Computed values

We ran DFT-r2SCAN on ZrTi₂Cu in P4/mmm and found that its states at the Fermi level is 0.85 per eV per atom.
When RbAgInF₆ in C2 is calculated with DFT-r2SCAN, the site moments (Ag) is 0.59 μB.